r2SCAN run on Ti2GaN MAX phase, (10-10) slab finished: work function Φ = 3.88 eV